Simulation summary

PBEsol predicts that ZrNbMo2 (space group Fm-3m) has a 300 K electron mean free path of 5.588 nm.
PBEsol gives α-Zr (space group P63/mmc) (+2.4% uniaxial strain along [11-20], other dimensions held) a 300 K electron mean free path of 2.919 nm.
PBEsol predicts that Nb (space group Im-3m) has a 300 K electron mean free path of 2.736 nm.
r2SCAN gives rock-salt ZrC (under an applied pressure of 6 GPa) a 300 K electron mean free path of 23.64 nm.